PBEsol gives AuGa₇ (Fm3̄m) a formation energy of 0.0 eV per atom.
r2SCAN predicts that CaMn₂NAs (Cmcm) (remark: not the ground state; doubtful: it relaxed to a cell whose proportions differ from the given one's by over 8%) has a calculated band gap of 0.0 eV.